{"formula": "aqueous [Zn(C10H13N2O8)]⁻", "case": "distorted octahedral, singlet, ligand bound by 2 amine N and 4 carboxyl O, protonated at carboxyl O; ligand, in any protonation state: ethylenediaminetetraacetate", "xc": "B3LYP-D4/C-PCM with no outer waters", "shortest zinc–carboxyl oxygen bond length [Å]": 2.047, "longest Zn–O(carboxyl) bond length [Å]": 2.284, "shortest bond length from Zn to the ligand's amine N [Å]": 2.203, "maximum Zn–N_amine distance [Å]": 2.246}